{"formula": "P21/c ZrO2 co-doped with 12.5% Y on the cation sublattice and 6.25% F on the anion sublattice", "case": "fully relaxed Zr28Y4O60F4 supercell, one special quasi-random structure", "xc": "r2SCAN+rVV10", "remark": "not checked against measurements", "mean high-frequency relative permittivity": 4.62}
{"formula": "gaseous SiF2(OSiH3)⁻", "case": "singlet, anion of: difluoro(siloxo)silicon", "xc": "ωB97X-D3(BJ)", "energy of zero-point vibrations [eV]": 0.943, "lowest normal-mode frequency (harmonic) [cm⁻¹]": 47, "harmonic wavenumber of the highest-frequency mode [cm⁻¹]": 2212}
{"formula": "gas-phase reaction Rh(C5Me5)(CO)2 → Rh(C5Me5)(CO) + CO", "xc": "PBE0-D3(BJ)", "reactant Rh-C distance to the leaving group [Å]": 1.849, "cumulative Wiberg-Mayer bond order of the leaving ligand to the remaining fragment": 1.01, "compliance-based force constant of the bond that breaks [N/m]": 334, "Q_Bader(L), L = leaving ligand, reactant geometry [e]": -0.17, "D_e (frozen fragment geometries) [kJ mol⁻¹]": 256}
{"formula": "wurtzite-structure GaN with 16.7% of its cation sites occupied by La", "case": "(0001) layer biaxially strained by +2%, one quasi-random Ga40La8N48 structure, one polar domain", "xc": "LDA", "remark": "not checked against measurements", "elastic constant C11 [GPa]": 242, "elastic constant C12 [GPa]": 107, "elastic constant C13 [GPa]": 98, "elastic constant C33 [GPa]": 269, "elastic constant C44 [GPa]": 70}
{"formula": "amorphous 1:1:4 indium-gallium-zinc oxide", "case": "Ga atom (neighbours O at 1.79, 1.83, 1.87 and 1.91 Å; nearest metal Ga at 3.05 Å), defect-free, melt-quenched sample 2", "xc": "r2SCAN ΔSCF", "remark": "not checked against measurements; a learned potential made the glass", "Ga 2p core-level shift (CLS) from the mean Ga binding energy in the pristine film [eV]": 0.24}
{"formula": "AuGa2", "sg": "Fm-3m", "xc": "RPBE", "remark": "not checked against measurements", "Drude plasma frequency squared, (ħω_p,D)² [eV²]": 54.1}
{"formula": "Al-doped antipolar orthorhombic Pbca Hf0.5Zr0.5O2 with 12.5% Al on the cation sites and 3.12% charge-compensating O vacancies on the O sites", "case": "fully relaxed Hf14Zr14Al4O62 supercell, one special quasi-random structure", "xc": "r2SCAN+rVV10", "remark": "not checked against measurements", "minimum pseudocubic lattice parameter [Å]": 4.980, "length of the middle pseudocubic axis [Å]": 5.034, "longest cell edge in the pseudocubic setting [Å]": 5.179}
{"formula": "amorphous InGaZnO4 with a low mass density of 5.53 g cm⁻³", "case": "H atom (neighbours Zn at 1.67 Å (which has 5 O), Ga at 1.80 Å (4 O), Zn at 2.19 Å (4 O); nearest O at 2.35 and 2.50 Å) at interstitial H (charge -1; as H on metal; nearest metals Zn at 1.7 Å, Ga at 1.8 Å, Zn at 2.2 Å, Ga at 2.9 Å and Ga at 3.1 Å)", "xc": "HSE06 on r2SCAN geometries", "remark": "such values missed their lab check, which had only other elements; a learned potential made the glass; usually not the lowest form at this charge", "²H quadrupolar coupling constant (C_Q) [MHz]": 0.077, "electric-field-gradient (EFG) asymmetry η": 0.19}
{"formula": "polar orthorhombic HfO2 (space group 29) with cation-site Yb at 6.25% and compensating O vacancies on 1.56% of the O sublattice", "case": "fully relaxed Hf30Yb2O63 supercell, one special quasi-random structure", "xc": "PBEsol", "remark": "not checked against measurements; 4f levels left out", "theoretical E_g (counting any defect levels) [eV]": 3.42}
{"formula": "antipolar o-ZrO2 (Pbca) with Ce substituted at 6.25% of the cation sites", "case": "lattice-matched to the polar phase's (001) plane under -3% biaxial strain, own minimum-energy orientation, cation disorder from a single Zr30Ce2O64 SQS", "xc": "r2SCAN", "remark": "not checked against measurements", "minimum pseudocubic lattice parameter [Å]": 4.946, "length of the middle pseudocubic axis [Å]": 5.146, "longest cell edge in the pseudocubic setting [Å]": 5.335}
{"formula": "N_O in amorphous In-Ga oxide (In:Ga = 2:1)", "case": "O site with Ga–O = 1.83 Å and In–O = 2.11, 2.19 Å before defect formation", "xc": "DD-PBE0", "remark": "a learned potential made the glass; not checked against measurements, and a related check on crystals missed; one site in one model", "charge-state transition level (+/-) under the CBM [eV]": 0.97, "charge-state transition level (+/-) referenced to the VBM [eV]": 2.32}
{"formula": "antipolar orthorhombic (Pbca) Hf0.5Zr0.5O2 with Nb on 12.5% of the cation sites and N on 6.25% of the anion sites", "case": "stress-free, one quasi-random Hf14Zr14Nb4O60N4 cell", "xc": "r2SCAN+rVV10", "remark": "not checked against measurements", "relative energy with respect to the ferroelectric Pca2_1 phase [meV per formula unit]": -6.6}